Neutral H_i in ClCs5F4 in C2/m (30-atom cell, from the pure elements) was studied in TM (remark: doubtful: it includes the strain energy of another functional's geometry), where its E_f equals 3.36 eV.

Neutral Al_Nb in Al4Nb2Y in I4/mmm (28-atom cell, from the pure elements) was studied in HSE06 (remark: doubtful: it includes the strain energy of another functional's geometry), where its E_f equals 0.68 eV.

Neutral V_Mg in AgMgP in F-43m (24-atom cell, from the pure elements) was studied in LAK (remark: doubtful: it includes the strain energy of another functional's geometry), where its E_f equals 1.81 eV.

A neutral Sn-on-Ti antisite (next to 4 S and 2 Se) in a sheet of TiSnS3Se (36-atom cell, from the pure elements) was studied in PBEsol, where its E_f equals 2.81 eV.

Neutral Ge_V (site 2 of 3) in C2Ge2TiV3 in P3m1 (32-atom cell, from the pure elements) was studied in PBEsol, where its E_f equals 4.46 eV.

Neutral S_i in ordered MoS1.25Te0.75 in Pm (24-atom cell, from the pure elements) was studied in r²SCAN+D3(BJ)-ATM, where its E_f equals 0.59 eV.

Within PET-OMat-S (machine-learned potential), neutral Ru_Li in Ca2LiO6Ru in P2_1/c (40-atom cell, from the pure elements) is found to have an E_f of -0.23 eV.

A neutral Te vacancy (site 2 of 2) in Pt5S5Se3Te2 in P3m1 (45-atom cell, from the pure elements) was studied in HSE06+D3(BJ) (remark: doubtful: it includes the strain energy of another functional's geometry), where its E_f equals 2.25 eV.

Within LDA, neutral O_i in bismuth triselenide (Bi2Se3) in R-3c (30-atom cell, Se-rich) (remark: doubtful: it includes the strain energy of another functional's geometry) is found to have an E_f of -0.65 eV.

Within LDA, a neutral Cu interstitial in Y2ScN3 in Cmc21 (36-atom cell, from the pure elements) (remark: doubtful: it includes the strain energy of another functional's geometry) is found to have an E_f of 2.39 eV.

Neutral V_Zr in S3Sc2Zr in P6_3/mmc (36-atom cell, from the pure elements) was studied in vdW-DF-C09 (remark: doubtful: it includes the strain energy of another functional's geometry), where its E_f equals 1.58 eV.

Neutral As_Pd (14-fold site) in AsPd3 in P1 (32-atom cell, Pd-rich) was studied in r2SCAN, where its E_f equals 2.97 eV.

Neutral Ge_V in GeO8SrV2 in P-3 (36-atom cell, from the pure elements) was studied in MS2 (remark: doubtful: it includes the strain energy of another functional's geometry), where its E_f equals 5.10 eV.

Neutral Zn_Ga in GaIr2Zn in P4/mmm (32-atom cell, from the pure elements) was studied in r2SCAN, where its E_f equals 0.70 eV.

Within PET-OMat-S (machine-learned potential), neutral V_Zr in BCo6Zr2 in Fm-3m (36-atom cell, from the pure elements) is found to have an E_f of 4.75 eV.

Neutral V_P (site 2 of 2) in ordered AlP0.4Sb0.6 in R3m (70-atom cell, from the pure elements) was studied in PBEsol (remark: doubtful), where its E_f equals 3.15 eV.

Neutral V_B (site 3 of 5) in As4B5Sb in R3m (30-atom cell, from the pure elements) was studied in LDA (remark: doubtful: it includes the strain energy of another functional's geometry), where its E_f equals 2.33 eV.

A neutral Se vacancy (site 2 of 3) in BaSe3 in Pc (32-atom cell, Se-rich) was studied in HSE06 (remark: doubtful: it includes the strain energy of another functional's geometry), where its E_f equals 0.42 eV.

Neutral Ga_Al in AlGa2 in P4/mmm (54-atom cell, Ga-rich) was studied in r²SCAN+SOC (remark: doubtful: it includes the strain energy of another functional's geometry), where its E_f equals 0.50 eV.

A neutral Cr-on-P antisite (9-fold site) in UCr6P4 in P-6m2 (33-atom cell, from the pure elements) was studied in BEEF-vdW (remark: doubtful: it includes the strain energy of another functional's geometry), where its E_f equals 2.71 eV.

Neutral Cu_i in Cd10SSe5Te4 in P1 (40-atom cell, from the pure elements) was studied in HSE06 (remark: doubtful: it includes the strain energy of another functional's geometry), where its E_f equals 1.55 eV.

A neutral O vacancy (4-fold site) in LiNi2IO6 in R3 (40-atom cell, from the pure elements) was studied in PBEsol, where its E_f equals 1.93 eV.

Neutral Mn_Rh in Hf2MnRh in P4/mmm (32-atom cell, from the pure elements) was studied in HSE06 (remark: doubtful: it includes the strain energy of another functional's geometry), where its E_f equals 3.51 eV.

A neutral Sc vacancy (10-fold site) in Sc8AgGa2 in C2/m (33-atom cell, from the pure elements) was studied in PET-MAD-S 1.6 (machine-learned potential), where its E_f equals 0.85 eV.

Neutral V_F in sodium hexafluoroiridate(IV) (Na2IrF6) in P-31m (27-atom cell, from the pure elements) was studied in SevenNet-0 (machine-learned potential), where its E_f equals 3.01 eV.

Neutral Pb_Se in GeLi2PbSe4 in I-42m (32-atom cell, from the pure elements) was studied in SevenNet-0 (machine-learned potential), where its E_f equals 1.39 eV.

Within PBEsol+D3, neutral V_P (site 2 of 3) in Al2As5Ga6P3 in Pm (32-atom cell, from the pure elements) (remark: doubtful: it includes the strain energy of another functional's geometry) is found to have an E_f of 3.39 eV.

Within PBEsol, neutral V_Si (site 3 of 5) in CGe7Si5Sn3 in Cm (48-atom cell, from the pure elements) is found to have an E_f of 2.31 eV.

Neutral Ga_Te (site 2 of 3) in ordered Ga2Se1.5Te1.5 in Cm (30-atom cell, from the pure elements) was studied in PBEsol, where its E_f equals 1.58 eV.

Within r²SCAN+D3(BJ), neutral C_i in AlTi2Zn in P4/mmm (32-atom cell, from the pure elements) is found to have an E_f of -0.81 eV.

Neutral V_P (site 1 of 5) in Al2As2Ga5P5 in Cm (28-atom cell, from the pure elements) was studied in LDA (remark: doubtful: it includes the strain energy of another functional's geometry), where its E_f equals 3.47 eV.

Within r²SCAN+rVV10, neutral V_Al (5-fold site) in Al4La in I4/mmm (25-atom cell, La-rich) is found to have an E_f of -0.07 eV.